With DFT-r2SCAN, we obtain for a neutral Se vacancy in a sheet of WSSe (36-atom cell) (remark: doubtful) an ionization potential of 5.9 eV.
Calculations on Tl3Cl2I (P-6m2) with DFT-PBEsol (remark: doubtful: it includes the strain energy of another functional's geometry) yield an energy of formation of -0.8 eV per atom.
With DFT-PBE, we obtain for a Ta dopant on a Sc site (Ta_{Sc}) in ScNi2 (Fd-3m, No. 227) (1 in 8) a lattice constant a of 6.894 Å, a mean distance from the doped site to its 16 nearest neighbours of 2.860 Å and a change in volume per atom of -0.861 %.
With DFT (LDA), we obtain for the (100) lithium metahafnate surface (C2/m, No. 12) (14.0 Å film) a surface energy of 0.7 J/m².
Calculations on a neutral vacant O site (Va_{O}) in MgSn3O4 (I4mm, No. 107) (32-atom cell) with HSEsol yield a calculated widest gap near the Fermi level of 0.894 eV and a calculated gap between filled and empty levels of 0.894 eV.
Calculations on the (110) FeNi2 surface (Pmmm, No. 47) (6.0 Å film) with DFT-PBEsol yield a net moment of 1.4 μB per atom.
With optB86b-vdW, we obtain for a 2D form of 1T-hafnium disulphide (2 layers) an ionization potential of 6.5 eV.
Calculations on a neutral vacant O site (Va_{O}) in Sb2OTe2 (C2/m, No. 12) (30-atom cell, from the pure elements) with MACE-MPA-0+D3(BJ) (machine-learned potential) yield a defect formation energy of 3.0 eV.
With DFT-PBEsol, we obtain for the (110) zinc-blende indium(III) phosphide surface (14.5 Å film) an ionization potential of 5.2 eV. Experimentally, the (110) surface of InP (F-43m) has an ionisation energy of 5.69 eV (zincblende, (110) face, 300 K, photoemission).
Calculations on a 2D form of SnCdSSe (R3m, No. 160) (2 layers) with DFT (LDA) (remark: doubtful) yield an ionization potential of 5.3 eV.
Calculations on In5GaSe6 (Cm, No. 8) with SevenNet-l3i5+D3(BJ) (machine-learned potential) yield a bulk modulus of 29 GPa.
Calculations on a neutral S antisite on the Se site (S_{Se}) in ordered ZnS0.5Se0.5 (R3m, No. 160) (28-atom cell) with DFT-r2SCAN yield a calculated widest gap near the Fermi level of 2.103 eV and a calculated gap between filled and empty levels of 2.103 eV.
With DFT-PBEsol, we obtain for a N dopant on an O site (N_{O}) (site 3 of 6) in ordered Ta1.5Nb0.5O5 (Amm2, No. 38) (1 in 20) a net spin moment of the cell of 1 μB and a largest spin moment on one atom of 0.514 μB.
With HSE06@PBE, we obtain for the (001) surface of MgZnO2 (I41/amd) (6.5 Å film) an ionization potential of 5.9 eV.
With PBE+D3(BJ), we obtain for a 2D form of ZrVAs2Cl2 (Pm, No. 6) (1 layer) (remark: doubtful) a work function of 4.9 eV.
With DFT-PBE, we obtain for neutral O in an interstitial position (O_{i}) in dititanium carbide (Fd-3m, No. 227) (24-atom cell) a largest shift of a host atom of 0.050 Å.
Calculations on LiPt6Cd (P4/mmm, No. 123) with DFT-PBE yield a density of states within about 0.4 eV of the Fermi level of 0.717 states/eV per atom.
Calculations on manganese monoantimonide (P6_3/mmc, No. 194) with DFT-PBE yield a net moment of 1.5 μB per atom. Measurements on MnSb (P63/mmc) find a saturation moment per atom of 1.8 μB (NiAs type).
With DFT-PBEsol, we obtain for Cu2O (Pn-3m) a calculated smallest direct gap of 0.592 eV. Measurements on it find a band gap of 2.1 eV (298 K).
With DFT-PBEsol, we obtain for the (11-20) CaZn2Sb2 surface (P-3m1, No. 164) (4.5 Å film) an ionization potential of 4.6 eV.
Calculations on a Sb dopant on a Mo site (Sb_{Mo}) in ordered W0.5Mo0.5Se2 (P-1, No. 2) (1 in 4) with PBE+rVV10L yield a calculated gap between filled and empty levels of 0.000 eV.
Calculations on GeAsSe (Pnna, No. 52) with HSE06@PBE yield a calculated smallest direct gap of 2.013 eV.
Calculations on the (010) MgZn2O3 surface (Imm2, No. 44) (4.8 Å film) with HSE06@PBE yield an electron affinity of 3.8 eV.
With PBE+D3, we obtain for a neutral F vacancy in CaFCl (P63/mmc) (24-atom cell) (remark: doubtful: a missing or small moment may come from starting with too little spin, or none) a net spin moment of the cell of 0.000 μB and a largest spin moment on one atom of 0.000 μB.